DFT results

r2SCAN+rVV10 on rev-vdW-DF2 geometries run on adsorbate-free Ag(111) surface, ordered monolayer of the thiol C6HF5S (R-SH → RS* + ½ H2, R = pentafluorophenyl), 3.97 × 10¹⁴ molecules/cm², 2 per cell (remark: this kind of calculation missed its lab check; without the metal adatoms that real thiolates bind; such changes were mostly too negative) finished: overlayer-induced change in work function ΔW = 1.08 eV
r2SCAN+rVV10 on rev-vdW-DF2 geometries run on bare anatase TiO2(101), ordered monolayer of the phosphonic acid C12H24F3O3P (R-PO(OH)2 → RPO3H* + H*, R = 12,12,12-trifluorododecyl, H* on a surface anion), 3.45 molecules per nm², 2 per cell (remark: this kind of calculation missed its lab check; such changes were mostly too negative) finished: coating-induced vacuum level shift without band bending = 0.03 eV
rev-vdW-DF2 run on adsorbate-free Al(111) surface, ordered monolayer of the phosphonic acid C4H11O3P (R-PO(OH)2 → RPO3* + H2, R = butyl), 3.63 × 10¹⁴ molecules/cm², 1 per cell (remark: this kind of calculation missed its lab check; such changes were mostly too negative; a thicker slab binds a little more weakly) finished: overlayer-induced change in work function ΔW = -1.15 eV
rev-vdW-DF2 run on bare (100)-oriented MgO surface, ordered monolayer of the amine C12H27N (R-NH2 → RNH2*, R = dodecyl), 3.79 × 10¹⁴ molecules/cm², 1 per cell (remark: this kind of calculation missed its lab check; such changes were mostly too negative) finished: coating-induced vacuum level shift without band bending = -1.32 eV
r2SCAN+rVV10 on rev-vdW-DF2 geometries run on adsorbate-free Pt(111) surface, ordered monolayer of the alkyne C8H6 (R-C≡CH → RCC* + ½ H2, R = phenyl), 3.75 × 10¹⁴ molecules/cm², 1 per cell (remark: this kind of calculation missed its lab check; such changes were mostly too negative) finished: overlayer-induced change in work function ΔW = -2.45 eV
r2SCAN+rVV10 on rev-vdW-DF2 geometries run on adsorbate-free Cu(110) surface, ordered monolayer of the carboxylic acid C11H5F17O2 (R-COOH → RCOO* + ½ H2, R = 1H,1H,2H,2H-perfluorodecyl), 3.19 × 10¹⁴ molecules/cm², 2 per cell (remark: this kind of calculation missed its lab check; such changes were mostly too negative; a thicker slab binds a little more weakly) finished: overlayer-induced change in work function ΔW = 1.26 eV
optB88-vdW on rev-vdW-DF2 geometries run on bare (10-10)-oriented AlN surface, ordered monolayer of the thiol C6H5F9S (R-SH → RS* + H*, R = 1H,1H,2H,2H-perfluorohexyl, H* on a surface anion), 3.24 × 10¹⁴ molecules/cm², 1 per cell (remark: this kind of calculation missed its lab check; such changes were mostly too negative) finished: coating-induced vacuum level shift without band bending = 0.64 eV